Simulation summary

tetragonal (P42/nmc) Hf0.5Zr0.5O2 with Ti on 6.25% of the cation sites, clamped to the polar phase's (111) plane at -1% biaxial strain, in its own lowest orientation, one quasi-random Hf15Zr15Ti2O64 cell by r2SCAN+rVV10 (remark: not checked against measurements; the tetragonal cell is distorted, and is tetragonal only on average) -> smallest pseudocubic lattice constant 5.067 angstrom, intermediate axis length of the pseudocubic unit cell 5.090 angstrom, longest pseudocubic axis 5.210 angstrom
Yb-doped rocksalt GaN with 4.17% of the cation sites substituted, zero pressure, one Ga46Yb2N48 SQS by DFT (LDA) (remark: not checked against measurements) -> cell length a 4.212 angstrom
Cl + Pt system (two neutral atoms in free space), lowest-energy electronic solution found, head-on encounter, energy as E_CM by scalar-relativistic MP2 (remark: not checked against measurements) -> closest-approach distance at 300 eV 0.837 angstrom, closest-approach distance at 1000 eV 0.604 angstrom
a-In–Ga–Zn–O with cation ratio In:Ga:Zn = 1:3:2, Zn atom (bonded to 4 O; 2.58 Å from the defect) at interstitial H (charge -1; as a hydroxyl; nearest metals Zn at 2.6 Å, In at 2.6 Å, In at 2.7 Å, Ga at 3.0 Å and Ga at 3.1 Å) by DFT-r2SCAN (remark: not checked against measurements; a learned potential made the glass; metals trap two of the electrons, and in HSE06 such forms are almost never as stable as charge +1; without the cell's charged background, about 0.2 eV higher per unit of positive charge; with the core hole its sign may differ) -> Zn 1s BE shift (initial state only) vs. mean Zn BE of the defect-free film 0.07 eV, defect-induced initial-state shift in the Zn 1s binding energy of the same atom -0.11 eV